DFT results

crystal	space group	case	functional	remark	result
freestanding (001)-oriented Hf$_{0.5}$Zr$_{0.5}$O$_2$ thin film 6 cation layers thick, cut from the ferroelectric orthorhombic Pca2_1 phase	-	P ∥ c, alt. Hf/Zr planes, 1×2 cell, 1 O²⁻ per 53 Å² relocated from (−) face to (+) face	r2SCAN+rVV10	the same calculation in HSE06 missed its lab check; it may have no barrier to the lower form; only metastable; the k-mesh can miss a band edge	IE from the bulk valence band edge (P⁺ face) 7.51 eV; IE from the bulk valence band edge (P⁻ face) 8.15 eV
gaseous WO2(NH2)2	-	name: diamidodioxotungsten	ωB97X-D3(BJ)	-	ZPE correction 1.566 eV
clean Mo(110)	-	reaction Mo(NMe2)4 → C8H23MoN4* + H* (by C-H scission; Mo(NMe2)4 = tetrakis(dimethylamido)molybdenum) at a full inhibitor layer of (dimethylamino)trimethylsilane (bound by SiMe3(NMe2) → SiC5H14N* + ½ H2; 2.0 per nm²), 1.54 nm² supercell, gas pressure 10 Pa	transition-state theory on rev-vdW-DF2//r2SCAN+rVV10	not checked against measurements; assumes that the H is carried off; with estimated vibrations	log10(r$_{net}$ / s⁻¹) per site at 150 °C, competing reactions neglected -14.6; log10(r$_{net}$ / s⁻¹) per site at 250 °C, competing reactions neglected -12.8; log10(r$_{net}$ / s⁻¹) per site at 350 °C, competing reactions neglected -11.6
In$_4$NiSr	Cmcm, no. 63	r2SCAN-relaxed structure, a < c < b	LAK	-	ballistic conductance per unit area across the (111) plane 0.511 ×10¹⁵ S/m²